crystal & space group & case & functional & remark & result \\
\hline
BaInAlTe4 & P4/nbm & - & r²SCAN & - & hole conductivity effective mass (directional harmonic mean) 0.757 m0 \\
kesterite Ag2ZnSiS4 & - & - & GGA-PBEsol & - & hole conductivity effective mass (directional harmonic mean) 0.916 m0; G_Hill 21.09 GPa; Young's modulus (Voigt–Reuss–Hill average) 57.76 GPa; elastic tensor component C11 96.23 GPa; elastic tensor component C12 66.34 GPa; elastic tensor component C13 63.62 GPa \\
LiNbIrIn & F-43m & - & mBJ & - & hole conductivity effective mass (directional harmonic mean) 0.263 m0 \\
CsLiCuAgBr4 & C2 & - & BLYP & - & hole conductivity effective mass (directional harmonic mean) 1.380 m0; highest Γ-point phonon frequency of the simulation cell 299.1 1/cm; formation energy referenced to the I222 phases of CsLiCu2Br4 and CsLiAg2Br4 1.801 meV/atom \\
ZrSn5N8 & R-3m & - & AM05 & doubtful & hole conductivity effective mass (directional harmonic mean) 0.603 m0 \\
SrCdC2N4 & R-3m & 1 + 1 superlattice & optB88-vdW & doubtful & hole conductivity effective mass (directional harmonic mean) 0.944 m0 \\
CdSnS2 & P63mc & - & r2SCAN+rVV10 & - & hole conductivity effective mass (directional harmonic mean) 0.901 m0 \\
As4S3O & P1 & - & r2SCAN+D3(BJ) & - & hole conductivity effective mass (directional harmonic mean) 0.773 m0; G_Hill 14.40 GPa; Young's modulus (Voigt–Reuss–Hill average) 35.45 GPa; highest Γ-point phonon frequency of the simulation cell 532.8 1/cm; ν (Hill average) 0.231 \\
Na2PdPtP2S8 & Fmmm & - & GGA-PBEsol & - & hole conductivity effective mass (directional harmonic mean) 1.428 m0; G_Hill 12.85 GPa; Young's modulus (Voigt–Reuss–Hill average) 32.47 GPa; highest Γ-point phonon frequency of the simulation cell 574.3 1/cm; formation energy referenced to the I4/mcm phases of NaPdPS4 and NaPtPS4 -0.303 meV/atom; ν (Hill average) 0.264 \\
YInV2O8 & I-4 & - & AM05 & - & hole conductivity effective mass (directional harmonic mean) 2.323 m0 \\
Ba2PbSrO4 & P4/mmm & - & r²SCAN & - & hole conductivity effective mass (directional harmonic mean) 0.227 m0; highest Γ-point phonon frequency of the simulation cell 280.0 1/cm \\
BaMgS2O8 & R-3 & - & MN12-L & - & hole conductivity effective mass (directional harmonic mean) 2.876 m0 \\